CoCuYP2 [I-4m2, No. 119] by HSE06 hybrid DFT -> calculated band gap 0.0 eV
HgCd4Te2Se3 [Cm, No. 8], biaxial ε_∥ = +1.5%, (100) plane by SevenNet-l3i5 (machine-learned potential) -> E_strain 2.826 meV atom⁻¹, ⟨σ_∥⟩ (tension positive) 0.915 GPa
CH4As2O [P-421m], at 3 GPa by HSE06+D3(BJ) -> calculated band gap 1.5 eV
cubic potassium hexachlorostannate(IV) by LAK -> electron band mass 0.46 m_0